{"formula": "Na16Hg3Te8 (sodium mercury telluride)", "sg": "R3m, #160", "xc": "r2SCAN+rVV10", "net magnetization [μ_B/atom]": 0.00}
{"formula": "GdAg4Ir3S8O32", "sg": "C2/m, #12", "xc": "HSE06", "calculated energy gap [eV]": 3.50}